Within one-shot HSE06 on r2SCAN+rVV10 orbitals and geometries, a self-supporting (010)-cut sheet of orthorhombic HfO2 (polar space group Pmn2_1, No. 31) made up of 6 layers of cations (indexing cell 3.4 Å × 5.1 Å × 3.8 Å, H2O uptake of 2 per 26 Å² per side) (remark: not checked against measurements) is found to have an E − E_ref (ref.: bulk monoclinic P21/c with isolated H2O at 0 K) of 175.0 meV per cation and an E_rel of the parent crystal (reference: bulk monoclinic P21/c) of 136.2 meV per cation.
Within r2SCAN+rVV10, a free-standing Hf0.5Zr0.5O2 slab (parent phase: tetragonal P42/nmc, orientation: (101), cation layers: 2) (hkl relative to a 3.6 Å × 3.6 Å × 5.2 Å cell, alternating Hf and Zr cation planes, each surface covered with 4 H2O per 45 Å² cell) (remark: not checked against measurements; it may have no barrier to the lower form; only metastable) is found to have an E − E_ref (ref.: bulk monoclinic P21/c with isolated H2O at 0 K) of -134.6 meV per cation and an excess energy over the most stable geometry identified for the same slab of 24 meV per cation.